{"formula": "Pd4AgGaP", "sg": "P4/mmm", "xc": "PET-OMat-S (machine-learned potential)", "ΔHf [eV/atom]": -0.45}
{"formula": "MgNi3S4", "sg": "P-43m", "xc": "hybrid DFT (HSE06)", "ΔHf [eV/atom]": -0.22}
{"formula": "TiTaAl2", "sg": "P2/m", "xc": "r²SCAN+SOC", "ΔHf [eV/atom]": -0.15}
{"formula": "Sc2MnAuC", "sg": "P4/mmm", "xc": "optPBE-vdW", "remark": "not the ground state", "ΔHf [eV/atom]": -0.60}
{"formula": "K2CaCdP2", "sg": "P-4m2", "xc": "DFT (r2SCAN)", "ΔHf [eV/atom]": -0.76}
{"formula": "W2ZnO4", "sg": "Fd-3m", "xc": "DFT (r2SCAN)", "ΔHf [eV/atom]": -1.35}
{"formula": "W3Fe5", "sg": "P4/mmm", "xc": "hybrid DFT (HSE06)", "ΔHf [eV/atom]": 0.24}
{"formula": "Nb6MoPt", "sg": "Pm-3", "xc": "DFT (r2SCAN)", "ΔHf [eV/atom]": -0.24}